DFT results

| Compound | Space group | System | Functional | Transition level ε(2+/+) measured from the VBM [eV] | Transition level ε(2+/+) measured down from the CBM [eV] | Transition level ε(−/2−) measured from the VBM [eV] | Transition level ε(−/2−) measured down from the CBM [eV] |
|---|---|---|---|---|---|---|---|
| Ba4Nb2TeO12 | R3m | Ba vacancy, site 3a at 0 0 0.15 | r²SCAN with HSE06 band edges | 1.03 | 3.40 | 1.04 | 3.39 |